Simulation summary

Calculations on orthorhombic sulfur(IV) oxide (Aea2, #41) (1 GPa) with PBEsol+D3 yield a computed band gap of 1.67 eV.